At the HSE06 with spin–orbit coupling level, the AlGaN (Al content 62.5%)–AlGaN (Al content 87.5%) heterointerface, strained to GaN (0001) shows a barrier height for electrons going from the first layer to the second layer of 0.364 eV, a calculated bandgap of the first layer of 4.31 eV and a calculated bandgap of the second layer of 4.80 eV. According to DFT-r2SCAN, Ba3Mo2O9 (R-3c) has an average volume per atom of 14.8 Å³ per atom.